Computed values

1. NH2 adsorbed on Si(100)-(2×1), with one Cl on each dimer atom, coverage 0.85 per nm², intact: rev-vdW-DF2//r2SCAN+rVV10 (remark: not checked against measurements; at best metastable, as a reacted form is lower in r2SCAN+rVV10; a bond of the surface opens) adsorption energy (negative if bound) -1.80 eV
2. iPrOH adsorbed on α-cristobalite SiO2(101) with 4.9 Si-CH3 per nm², coverage 0.61 per nm², intact: HSE06-D3//r2SCAN+rVV10 (remark: not checked against measurements) adsorption energy (negative if bound) -0.44 eV